DFT results

LDA predicts that BaCa₂Sb₂ (barium calcium antimonide) [P-3m1, No. 164] has an energy of formation of -1.10 eV per atom.
HISS gives Ni₂AlSi₂ (nickel aluminum silicide) [P-3m1, No. 164] a volume of 12.3 Å³ per atom.
r²SCAN predicts that cubic perovskite CsYbCl₃ [Pm-3m, No. 221] (+0.8% strain applied along the [110] axis) has an energy relative to the unstrained cell of 0.225 meV/atom and a uniaxial stress, positive in tension of 0.279 GPa.
r²SCAN gives spinel In₅AgS₈ an energy of formation of -0.75 eV per atom.